First-principles data

Formula  Symmetry  Case  Method  Remark  Result
FePtNi  P3m1  (11-20)-oriented surface, 5.3 Å film  LDA  -  total magnetic moment per atom 1.3 μB per atom
ordered Ge0.5Si0.5O2  P2_1  -  PBE0@PBE  -  computed largest spacing between adjacent energy levels near the Fermi level 6.654 eV; computed occupied-unoccupied gap 6.654 eV
S  P3121  Bi substituting for S, 1 in 27  r2SCANh  -  computed occupied-unoccupied gap 1.821 eV; total magnetization of the cell 1 μ_B; max. atomic spin moment ms 0.401 μ_B
ordered Hf0.75Zr0.25O2  I-42m  neutral H_i defect, 24-atom cell, from the pure elements  SevenNet-l3i5 (machine-learned potential)  -  formation energy E_f 1.9 eV
Ru2Fe4CoNi5  I4mm  -  PET-OMat-S (machine-learned potential)  doubtful: the cell and its end members may not have kept one structure  enthalpy of mixing ΔH_mix from the P4/mmm end members RuFe2Ni3 and RuFe2Co3 -1.910 meV per atom
As4SO2Se3  -  nanosheet  LDA  doubtful  ionization potential (IP) 5.4 eV
ZrGeSi4N8  Pm  -  GFN1-xTB (tight binding)  doubtful  electron band mass 3.62 m₀
calcite-type GaBO3  -  neutral V_B defect, 40-atom cell  r2SCAN  -  mean outward relaxation of the nearest neighbours around the defect 0.038 Å; largest host-atom relaxation distance 0.041 Å
Mg3H2Cl4  I4/mmm  -  PBEsol  -  elastic stiffness c13 5.58 GPa; elastic stiffness c33 68.05 GPa; elastic stiffness c44 8.73 GPa; ν_VRH 0.262; polycrystalline longitudinal sound velocity 5.014 km/s; transverse wave speed cT in a polycrystalline solid 2.846 km/s
WMoSeTe3  Pm  -  rev-vdW-DF2  -  volume per atom 24 Å³ per atom
Mn3Co3AsP2  P-62m  -  MACE-MPA-0 (machine-learned potential)  -  polycrystalline shear modulus in the Voigt-Reuss-Hill approximation 70.20 GPa; Young's modulus E in the Hill approximation 178.5 GPa; elastic stiffness c11 230.1 GPa; elastic stiffness c12 72.31 GPa; elastic stiffness c13 97.51 GPa; elastic stiffness c33 179.0 GPa
Li2TaNbO6  R3  W substituting for Nb, 1 in 4  PBE  doubtful  total magnetization of the cell 0.333 μ_B; max. atomic spin moment ms 0.181 μ_B
Li2Ga2SiGe  P-4m2  neutral Ge_Ga defect, 24-atom cell, from the pure elements  SCAN  doubtful: it includes the strain energy of another functional's geometry  formation energy E_f 1.0 eV
CoAuGe2  Pmn2_1  -  MACE-MPA-0 (machine-learned potential)  -  polycrystalline shear modulus in the Voigt-Reuss-Hill approximation 32.19 GPa; Young's modulus E in the Hill approximation 86.86 GPa
In3Al2NAs4  R3m  (010)-oriented surface, 4.0 Å film  PBEsol  -  ionization potential (IP) 5.4 eV
GaSb  P3m1  neutral Ga_Sb defect, 36-atom cell  r2SCAN  -  mean outward relaxation of the nearest neighbours around the defect -0.166 Å; largest host-atom relaxation distance 0.176 Å